Calculated properties

Compound; Symmetry; System; Functional; Remark; Result
clean W(100) surface; -; one impact of a neutral 25 eV He atom, incident along the normal, on a line that passes 1.18 Å from W at the top and 1.79 Å from W at the top, slab at 0 K; r2SCAN molecular dynamics; one trajectory, not a mean; "residual kinetic energy of the retained atoms when the run ends at 351 fs 6.45 eV; ΔE_pot at end of run (351 fs) 7.47 eV; E_diss (damping into the surrounding solid, end of the 351 fs run) 4.25 eV"
β-Si₃N₄; -; Oᵢ–O_N center, on the N site with 3 Si neighbours at a mean 1.73 Å, net spin 1 μB at charge 0 and 0 μB at charge -1; r2SCAN; such energies were too low in their lab check; "vertical optical emission energy, conduction band to defect, charge 0 before capture 2.94 eV; vertical photoionization energy for hole emission from charge state 0 2.04 eV"
hexagonal NbN; P6̄m2, no. 187; vacancy-mediated In diffusion, on Nb's site, paired with a vacancy of Nb; PBEsol on r2SCAN geometries; "not checked against measurements; activation energies built on it missed their lab check"; "Em in the (001) plane 3.13 eV; upper bound on the 3D migration barrier 3.40 eV; highest saddle-point energy for solute jumps, relative to the most stable solute–vacancy pair 1.40 eV"
oxidation of the Si–Ge bond in SiGe (modeled as a SiH₃-GeH₃ cluster) by H₂O₂ together with F⁻ in aqueous solution; -; 3 further explicit waters, etchant at 1 mol/L, its parts already together, multistep oxidation; ωB97M-V/SMD//B3LYP-D4; "this method missed its lab check; the change with temperature is unreliable; ωB97M-V's barriers for Ge and SiGe are far above those from measured etch rates"; "largest free energy barrier at 80 °C measured from the reactants or any preceding minimum 111.9 kJ/mol; decadic logarithm of the Eyring–Polanyi rate per bond in s⁻¹ at 80 °C with the pre-formed etchant complex at 1 mol dm⁻³ -3.7"
GaAs; -; Bi_Ga defect, net spin 1 μB at charge +1 and 0 μB at charge 0; DD-r2SCAN; -; "mass-weighted structural difference ΔQ = (Σ mi ΔR_i²)^½ between charge states +1 and 0 1.38 amu^½ Å; ΔR_max between charge states +1 and 0 0.05 Å"
pristine AlN (101̄0) facet; -; "C atom (in C2H6N; bonded to 3 H and N; C-N 1.46 Å) of reacted W(NtBu)2(NMe2)2 (split into C10H24N3W (on Al and N) and C2H6N (on Al)), coverage 0.59 per nm²"; r2SCAN+rVV10; other products may be lower; "C-H bond length (min) 1.09 Å; length of the longest carbon–hydrogen bond 1.10 Å; vertical position with respect to the top non-H surface atom prior to adsorption 2.6 Å"
single Zn dopant replacing a host atom 5.4 Å under the Cu(100) surface; -; -; BEEF-vdW on rescaled rev-vdW-DF2 geometries; the same calculation in rev-vdW-DF2 missed its lab check on pure metals; substitution energy of Zn for Cu relative to bulk Zn and bulk Cu -0.24 eV
HfO2; Pca21; Y on Hf's site next to a vacancy of O, in its lowest form at each charge; HSE06; "the supercell may bias an open shell's anisotropy; not checked against measurements"; "formation energy relative to the unstrained crystal at -1.5% hydrostatic volume strain, defect charge 0 85 meV; formation energy relative to the unstrained crystal at +1.5% hydrostatic volume strain, defect charge 0 -87 meV; change in defect formation energy at -2% biaxial strain in the (001) plane for charge state 0 86 meV; change in defect formation energy at +2% biaxial strain in the (001) plane for charge state 0 -118 meV; change in defect formation energy at -1% strain under uniaxial stress along [100], charge state 0 14 meV; change in defect formation energy at +1% strain under uniaxial stress along [100], charge state 0 -16 meV"